Calculated properties

| formula | symmetry | system | functional | remark | hole capture cross section by direct multiphonon emission at 300 K for the defect in charge state 0 [cm²] |
|---|---|---|---|---|---|
| monoclinic hafnium oxide | P2₁/c | complex of La at the Hf position and interstitial H, net spin 1 μB at charge +1 and 0 μB at charge 0, in a metastable form at charge 0 | r²SCAN + one-dimensional multiphonon theory with HSE06 coupling | one charge would lose its carrier to a band; the host also self-traps holes; from an extrapolated curve; such values missed their lab check badly, and real capture can be far faster | 1.5e-19 |